When SnHg4Se2Te3 (space group Cm) is calculated with hybrid DFT (HSE06), the calculated bandgap energy is 0.00 eV.
When CsPdO6Br (space group P312) (keeping the CsPdO6I lattice) is calculated with DD-RSH-CAM, the calculated minimum direct energy gap is 4.434 eV.